[r2SCAN on r2SCAN+rVV10 geometries] α-cristobalite SiO2(101) surface with 4.9 single silanol groups per nm², surface O atom (bonded to Si, and to Hf of the adsorbate; 0.3 Å below the adsorbate-free surface's top heavy atom) beside the adsorbed product of the step O-H* + Hf(OMe)4 → O-Hf(OMe)3* + MeOH, coverage 0.61 per nm² (remark: the product may have lower forms): Bader charge on O in the ground state = -1.46 e, net Bader charge of the core-ionized oxygen atom, core-hole charge included = -0.83 e
[r2SCAN on r2SCAN+rVV10 geometries] surface-hydroxylated m-HfO2(-111) (2.3 OH_t and 2.3 OH_br per nm²), surface O atom (bonded to 2 H and Hf; donating an H bond to O; 0.4 Å above the adsorbate-free surface's top heavy atom) beside reacted EtCOOH (split into C3H5O2 (on Hf) and H (on O)), coverage 0.76 per nm² (remark: other products may be lower): Bader charge on O in the ground state = -1.35 e, net Bader charge of the core-ionized oxygen atom, core-hole charge included = -0.99 e
[r2SCAN on r2SCAN+rVV10 geometries] amorphous Al2O3 surface at a coverage of 7.2 OH per nm², surface O atom (bonded to H and 2 Al; donating an H bond to O; 3.4 Å below the adsorbate-free surface's top heavy atom) beside reacted HF (split into F (on Al) and H (on O)), coverage 0.90 per nm² (remark: one small patch, and a learned potential made the glass; the surface is metastable, as it has a lower form; other products may be lower): Bader charge on O in the ground state = -1.54 e, net Bader charge of the core-ionized oxygen atom, core-hole charge included = -0.91 e